Simulation summary

| formula | symmetry | functional | result |
|---|---|---|---|
| Nb5Ga2Al | I4/mcm | r2SCAN meta-GGA | plasma frequency 3.33 eV; rms Fermi velocity 3.59 ×10⁵ m/s; resistivity times mean free path 16.9 ×10⁻¹⁶ Ω m²; lowest plasma frequency 3.11 eV; highest plasma frequency 3.43 eV; resistivity times mean free path along best axis 15.4 ×10⁻¹⁶ Ω m² |
| Ca2LaMgN | P4/mmm | r2SCAN+rVV10 | mean Bader basin volume (Ca) 16.5 Å³; mean Bader basin volume (La) 29.6 Å³; mean Bader basin volume (Mg) 47.5 Å³; mean Bader basin volume (N) 19.9 Å³ |
| Rb3SiPo3 | C2/m | r2SCAN+rVV10 | nearest neighbours (Si–Si) 2.42 Å; nearest neighbours (Si–Po) 2.63 Å; nearest neighbours (Rb–Po) 3.64 Å |
| KNiPuS₃ | No. 63 | r2SCAN meta-GGA | magnetic moment 0.0 μB per atom |
| NiCu | No. 8 | r2SCAN meta-GGA | resistivity times mean free path along worst axis 16.8 ×10⁻¹⁶ Ω m² |
| YCu₁₁Zn | No. 12 | r2SCAN meta-GGA | resistivity times mean free path along worst axis 16.5 ×10⁻¹⁶ Ω m² |
| RhPdAuSn | No. 47 | HSE06 hybrid DFT | calculated band gap 0.0 eV |
| Cs₄CeY₃Se₈ | No. 166 | HSE06 hybrid DFT | calculated band gap 2.7 eV |